Simulation summary

Compound; Space group; Method; Result
Ti2Ir5ZnB2; P4/mbm; DFT-r2SCAN; "mean Bader charge (Ti) 1.60 e; mean Bader charge (Ir) -0.80 e; mean Bader charge (Zn) 0.50 e; mean Bader charge (B) 0.15 e"
Hf₄N₃Sc₂Sn₃; No. 15; DFT-r2SCAN; "mean Bader charge (Sc) 1.53 e; mean Bader charge (Hf) 1.54 e; mean Bader charge (Sn) -1.06 e; mean Bader charge (N) -2.02 e"
Ag₂HgS₃SiTe; No. 8; r²SCAN+rVV10; "mean Bader charge (Ag) 0.38 e; mean Bader charge (Hg) 0.47 e; mean Bader charge (Si) 2.29 e; mean Bader charge (Te) -0.33 e; mean Bader charge (S) -1.06 e"
ZnCrF5; P21/c; r²SCAN+U; "mean Bader charge (Zn) 1.56 e; mean Bader charge (Cr) 2.09 e; mean Bader charge (F) -0.73 e"
AsF₇Zn; No. 74; DFT-r2SCAN; "mean Bader charge (Zn) 1.56 e; mean Bader charge (As) 3.26 e; mean Bader charge (F) -0.69 e"
BiF₂O₄Rb₅; No. 38; r²SCAN+rVV10; "mean Bader charge (Rb) 0.86 e; mean Bader charge (Bi) 2.28 e; mean Bader charge (O) -1.20 e; mean Bader charge (F) -0.88 e"
Ca₂N₅NpTa; No. 36; DFT-r2SCAN; "mean Bader charge (Ca) 1.52 e; mean Bader charge (Np) 2.30 e; mean Bader charge (Ta) 2.45 e; mean Bader charge (N) -1.56 e"
Nd2Bi; I4/mmm; r²SCAN+rVV10; "mean Bader charge (Nd) 0.91 e; mean Bader charge (Bi) -1.81 e"
Cr₃FeRh₄; No. 139; DFT-r2SCAN; "mean Bader charge (Cr) 0.84 e; mean Bader charge (Fe) 0.50 e; mean Bader charge (Rh) -0.76 e"
AsNNi₂Sr; No. 63; DFT-r2SCAN; "mean Bader charge (Sr) 1.42 e; mean Bader charge (Ni) 0.28 e; mean Bader charge (As) -0.66 e; mean Bader charge (N) -1.32 e"
HfTi2Al; Cmcm; DFT-r2SCAN; "mean Bader charge (Hf) 0.11 e; mean Bader charge (Ti) 0.52 e; mean Bader charge (Al) -1.15 e"
In₃Pt₇; No. 12; DFT-r2SCAN; "mean Bader charge (Pt) -0.46 e; mean Bader charge (In) 1.07 e"
Tl4Nb2S11; P-1; r²SCAN+rVV10; "mean Bader charge (Tl) 0.67 e; mean Bader charge (Nb) 1.94 e; mean Bader charge (S) -0.60 e"
CuFrS₃Y; No. 63; r²SCAN+rVV10; "mean Bader charge (Fr) 0.83 e; mean Bader charge (Y) 2.02 e; mean Bader charge (Cu) 0.62 e; mean Bader charge (S) -1.15 e"
K2TlPaS4; P2/m; r²SCAN+rVV10; "mean Bader charge (K) 0.82 e; mean Bader charge (Tl) 0.57 e; mean Bader charge (Pa) 2.32 e; mean Bader charge (S) -1.13 e"
ClLa₂Os₂; No. 194; r²SCAN+rVV10; "mean Bader charge (La) 1.53 e; mean Bader charge (Os) -1.09 e; mean Bader charge (Cl) -0.87 e"
MnZn; No. 129; DFT-r2SCAN; "mean Bader charge (Mn) 0.23 e; mean Bader charge (Zn) -0.23 e"
Bi₃Ca₂In₂; No. 12; r²SCAN+rVV10; "mean Bader charge (Ca) 1.40 e; mean Bader charge (In) 0.29 e; mean Bader charge (Bi) -1.13 e"
F₄NaNi; No. 14; r²SCAN+U; "mean Bader charge (Na) 0.91 e; mean Bader charge (Ni) 1.76 e; mean Bader charge (F) -0.67 e"
AgMg₈Rh₂; No. 65; DFT-r2SCAN; "mean Bader charge (Mg) 1.42 e; mean Bader charge (Rh) -3.94 e; mean Bader charge (Ag) -3.52 e"
Ba₂O₅PaRb; No. 71; DFT-r2SCAN; "mean Bader charge (Rb) 0.85 e; mean Bader charge (Ba) 1.53 e; mean Bader charge (Pa) 2.87 e; mean Bader charge (O) -1.36 e"
AuF₆Rh; No. 12; r²SCAN+rVV10; "mean Bader charge (Au) 1.40 e; mean Bader charge (Rh) 1.90 e; mean Bader charge (F) -0.55 e"
C₁₄H₆CaCuN₂O₈; No. 14; r²SCAN+rVV10; "mean Bader charge (Ca) 1.68 e; mean Bader charge (Cu) 1.17 e; mean Bader charge (C) 0.66 e; mean Bader charge (O) -1.27 e; mean Bader charge (N) -1.33 e; mean Bader charge (H) 0.12 e"
Ba₃CaO₉Ru₂; No. 164; DFT-r2SCAN; "mean Bader charge (Ba) 1.60 e; mean Bader charge (Ca) 1.56 e; mean Bader charge (Ru) 2.09 e; mean Bader charge (O) -1.17 e"
SrP2O6; P21/c; DFT-r2SCAN; "mean Bader charge (Sr) 1.72 e; mean Bader charge (P) 3.88 e; mean Bader charge (O) -1.58 e"
AsNZr₃; No. 63; DFT-r2SCAN; "mean Bader charge (Zr) 1.28 e; mean Bader charge (As) -1.89 e; mean Bader charge (N) -1.94 e"
Sr2MgAu2; P4/mbm; DFT-r2SCAN; "mean Bader charge (Sr) 1.34 e; mean Bader charge (Mg) 0.70 e; mean Bader charge (Au) -1.69 e"
AlCuSc₄; No. 8; DFT-r2SCAN; "mean Bader charge (Sc) 0.97 e; mean Bader charge (Cu) -2.25 e; mean Bader charge (Al) -1.65 e"
Cl₈CsPb₂Ti; No. 2; r²SCAN+U+rVV10; "mean Bader charge (Cs) 0.89 e; mean Bader charge (Pb) 1.34 e; mean Bader charge (Ti) 1.92 e; mean Bader charge (Cl) -0.68 e"
AuSc7S5; Cmcm; DFT-r2SCAN; "mean Bader charge (Au) -2.51 e; mean Bader charge (Sc) 1.53 e; mean Bader charge (S) -1.65 e"
Ga₃Zr; No. 139; DFT-r2SCAN; "mean Bader charge (Zr) 1.28 e; mean Bader charge (Ga) -0.43 e"
ZnAlB; P-3m1; DFT-r2SCAN; "mean Bader charge (Zn) -0.36 e; mean Bader charge (Al) 1.57 e; mean Bader charge (B) -1.21 e"